formula, case, theory, remark, E_ads of the molecule (negative = bound) [eV]
OH-terminated amorphous SiO₂ (4.1 OH nm⁻²), "tetrakis(ethylmethylamido)hafnium adsorbed on a full inhibitor layer of (dimethylamino)trimethylsilane (bound by SiMe3(NMe2) + H* → SiC3H9* + C2H7N; 2.8 per nm²), 1.45 nm² cell", r2SCAN+rVV10, not checked against measurements; one patch of a glass that a learned potential made; the slab has a lower form, -0.74
amorphous Si3N4 with 4.3 NH2 and 4.3 NH per nm², "ZrCl4 adsorbed, 1.16 nm² cell", ωB97M-V//r2SCAN+rVV10, not checked against measurements; one patch of a glass that a learned potential made; the slab has a lower form, -2.28